Calculated properties

Crystal & Theory & Remark & Adsorption energy at the step's foot, from the free atom (negative if bound) [eV] \\
\hline
isolated Cu adatom at an Co-alloyed A-type step edge on Cu(111) (Co in alternate edge sites) & r²SCAN+rVV10 & this method missed its lab check on metal adatoms; the added element's arrangement is assumed & -3.888 \\
a single Al adatom at a B step (with a triangular microfacet), with In in every second site of its edge, of Al(111) & RPBE & the same calculation in r2SCAN+rVV10 missed its lab check on metal adatoms; the adatom is metastable, as it's lower once it enters or rearranges the surface; the added element's arrangement is assumed & -2.781 \\
a single Cu adatom at a B step (with a triangular microfacet) of Rh(111) & PBEsol & the same calculation in r2SCAN+rVV10 missed its lab check on metal adatoms & -4.121 \\
single Ir adatom at a B-type step on Ir(111) with Mg in every other edge site & RPBE & the same calculation in r2SCAN+rVV10 missed its lab check on metal adatoms; the adatom is metastable, as it's lower once it enters or rearranges the surface; the added element's arrangement is assumed & -5.636 \\